r²SCAN predicts that cubic RbVN₂ [Fd-3m, #227] has a formation energy of -0.94 eV per atom.